DFT results

- KO3Br (R3m): WC (remark: doubtful: it includes the strain energy of another functional's geometry) formation energy -0.6 eV atom⁻¹ [experimental value: formation enthalpy -360.2 kJ/mol (298 K)]
- PbSiGeC (I212121): PET-OMat-S (machine-learned potential) formation energy 0.6 eV atom⁻¹
- Mn1 S2 Zn1, (110)-oriented slab, approx. thickness: 7 Å, orientation: {100} (parent cubic basis), substitution: Sn for outermost Mn: LDA work function φ 4.0 eV
- A15 V3Ga (Pm-3n, No. 223): BLYP (remark: doubtful) electronic DOS in a window of about ±0.4 eV centered on the Fermi energy 1.493 states/eV per atom, spin polarization near E_F -2.47 %
- Mn2SiGe (P21), (001) surface, 13.8 Å film: PBEsol work function φ 4.3 eV
- D019 Fe3Ga, (0001) facet, t_film = 4.1 Å: r2SCAN work function φ 4.8 eV
- Ba1 F4 Sr1 (R-3m, No. 166), (11-20) facet, t_film = 8.6 Å: HSE06@PBE calculated electronic band gap 7.5 eV
- monoclinic InGaO3, (100) facet, t_film = 12.7 Å: r2SCAN surface energy σ 0.6 J m-2